formula; symmetry; system; theory; theoretical band gap [eV]
SnSiC₂; P6̄m2; -; GW (G0W0 from PBE); 0.91
BaCaSn₂O₆; P4/mmm; lattice fixed to that of BaPbSn₂O₆; PBE; 0.62
Na3LiBr4; P-43m; -; GW (G0W0 from PBEsol); 6.93
InAl₂N₂As; P3m1; -; optB88-vdW; 0.00